Compound	System	Method	Remark	Result
NH2NH adsorbed on Mo(110) precovered with 4.5 N(CH3)2 per nm²	1.12 nm² cell	rev-vdW-DF2	the layer rearranges into a higher form than its reference, and a lower one may exist	adsorbate net charge from Bader charge analysis -0.52 e; ΔΦ (after minus before adsorption) -0.15 eV; highest-frequency harmonic mode of the adsorbate 3343 cm^-1
Rh(100) with adsorbed CHCHCHCHCCHCH	-	rev-vdW-DF2	-	adsorbate net charge from Bader charge analysis -0.62 e; ΔWF on adsorption, 1.16 nm² per adsorbate -0.78 eV; highest-frequency harmonic mode of the adsorbate 3027 cm^-1
HI* on Ru(0001) at an EtCp precoverage of 1.9 nm⁻²	surface cell area 1.59 nm²	rev-vdW-DF2	-	adsorbate net charge from Bader charge analysis -0.05 e; ΔΦ (after minus before adsorption) -0.12 eV; highest-frequency harmonic mode of the adsorbate 1274 cm^-1
CH3CH(CH)NCHCNC(CH3)CH3 on the mixed cobalt/silicon-terminated CoSi2 (110) surface	-	rev-vdW-DF2	-	adsorbate net charge from Bader charge analysis -2.16 e; ΔWF on adsorption, 1.62 nm² per adsorbate -1.13 eV; highest-frequency harmonic mode of the adsorbate 3040 cm^-1
Ru(acac) adsorbed on Al-terminated RuAl(100) precovered with 7.4 Al per nm²	1.61 nm² cell, acac: acetylacetonate	rev-vdW-DF2	the surface itself rearranges	adsorbate net charge from Bader charge analysis -4.82 e; ΔΦ (after minus before adsorption) -0.22 eV; highest-frequency harmonic mode of the adsorbate 3053 cm^-1
C2H5* on Ir(111) at an EtCp precoverage of 1.9 nm⁻²	surface cell area 1.61 nm²	rev-vdW-DF2	-	adsorbate net charge from Bader charge analysis -0.15 e; ΔΦ (after minus before adsorption) 0.05 eV; highest-frequency harmonic mode of the adsorbate 2962 cm^-1
SiH3Cl adsorbed on Si-terminated NiSi2(111) precovered with 5.2 CH2CHCH2 per nm²	1.15 nm² cell	rev-vdW-DF2	the surface itself rearranges; the layer has a lower arrangement that the search missed; the search may have missed a lower arrangement of the layer	adsorbate net charge from Bader charge analysis 0.00 e; ΔΦ (after minus before adsorption) -0.12 eV; highest-frequency harmonic mode of the adsorbate 2194 cm^-1
SiHBr2 adsorbate on the Si termination of hexagonal MoSi2(10-11)	-	rev-vdW-DF2	the surface itself rearranges; a bond is so stretched that an adsorbate may be little more than its pieces; some starts fell apart, so it may be short-lived	adsorbate net charge from Bader charge analysis -0.56 e; highest-frequency harmonic mode of the adsorbate 2053 cm^-1
Co/Si-terminated CoSi(100) precovered with 1.9 (EtCp) per nm², with SiHI2 adsorbed	surface cell area 1.56 nm²	rev-vdW-DF2	-	adsorbate net charge from Bader charge analysis -0.22 e; ΔΦ (after minus before adsorption) 0.45 eV; highest-frequency harmonic mode of the adsorbate 2064 cm^-1